First-principles data

* cubic ThPb (space group Pm3̄m, #221): BLYP energy of formation -0.14 eV/atom
* monoclinic SnSi₅C₂Ge₄ (space group Pm, #6): PBEsol energy of formation 0.24 eV/atom